Computed values

formula & symmetry & method & DOS within ~0.4 eV of E$_F$ [states/eV per atom] \\
\hline
RbLi2Au3 & No. 164 & DFT (PBEsol) & 0.255 \\